Q: What does r²SCAN+rVV10 give for NaHgAs (P2$_{1}$/m)?
A: The net spin moment is 0.0 μB/atom.

Task: estimate the r²SCAN+U result for SrFe$_{2}$O$_{5}$ (C2/m).
Answer: net spin moment 0.1 μB/atom

Q: What does r2SCAN meta-GGA give for Mn$_{4}$As$_{3}$ (C2/m) (remark: the magnetic order is undecided)?
A: The net spin moment is 0.6 μB/atom.

Task: estimate the r²SCAN+rVV10 result for Al(NO$_{3}$)$_{2}$F (P4$_{1}$).
Answer: net spin moment 0.0 μB/atom

Q: What does HSE06 hybrid DFT give for Al$_{5}$GeV$_{3}$SiO$_{16}$ (P1)?
A: The net spin moment is 0.0 μB/atom.

Q: What does r2SCAN meta-GGA give for V2NiSn6 (I4/mcm)?
A: The net spin moment is 0.0 μB/atom.

Task: estimate the r2SCAN meta-GGA result for Li$_{3}$NbO$_{3}$ (C2/m).
Answer: net spin moment 0.0 μB/atom

Task: estimate the r2SCAN meta-GGA result for CuGaSi$_{2}$N$_{4}$ (Pc).
Answer: net spin moment 0.0 μB/atom